First-principles data

Within rev-vdW-DF2//r2SCAN+rVV10, Ge(100)-p(2×2) + 4.7 I/nm², adsorbed on the bare buckled-dimer surface (surface area of 1.28 nm² per cell) (remark: r2SCAN+rVV10 missed its lab check on level shifts) is found to have a vacuum level offset between the modified and unmodified surfaces (modified minus unmodified), referenced to the bulk-like region of the slab of 0.64 eV.

Within LAK on r2SCAN geometries, an O atom (of a hydroxyl; neighbours Ga at 1.90 Å (which has 4 O), Ga at 1.95 Å (5 O); H at 1.002 Å; 1.0 Å from the defect) at interstitial H (charge +1; as a hydroxyl; nearest metals Ga at 2.2 Å, Ga at 2.4 Å, Ga at 2.5 Å, In at 2.9 Å and Ga at 3.3 Å) in amorphous indium-gallium oxide (1:2 In:Ga) (remark: such values missed their lab check; a learned potential made the glass; the sign means little, as η is near 1) is found to have a ¹⁷O quadrupolar coupling constant C_Q of -4.94 MHz and an EFG asymmetry parameter η of 1.

perovskite BaTiO3 with 1 Pb for Ba in 8 formula units (stress-free) was studied in LDA (remark: not checked against measurements), where its total energy relative to the perovskite end members (0.875 BaTiO3 + 0.125 PbTiO3) equals 5.3 meV per formula unit.

Within harmonic transition-state theory on optB88-vdW//rev-vdW-DF2, H loss from SiH2I2* to give SiHI2* and H* on the Si-terminated (111) facet of CoSi2 already carrying 5.4 Co adatoms per nm² (in-plane cell area 1.12 nm²) (remark: the same calculation in rev-vdW-DF2 missed its lab check on clean surfaces' barriers; an adsorbed state may be short-lived; it may split as it lands; no saddle was found on the path) is found to have a log10(k_1/s⁻¹), forward step, T = 200 °C of 13.0, a log10(k_1/s⁻¹), forward step, T = 300 °C of 13.1 and a log10(k_1/s⁻¹), forward step, T = 400 °C of 13.1.